Calculations on the (100) facet of CuRhF8 in Imm2 (9.3 Å film) with PBEsol yield a largest spin moment on one atom of 1.917 μB.
With r2SCAN, we obtain for the (100) surface of FeCoSi2 in P21 (4.4 Å film) a largest spin moment on one atom of 2.540 μB.
With rev-vdW-DF2, we obtain for Ni3Cl5Br in Cm a largest spin moment on one atom of 1.423 μB.
Calculations on MoTiS3Te in P3m1 with r2SCAN+rVV10 yield a largest spin moment on one atom of 0.488 μB.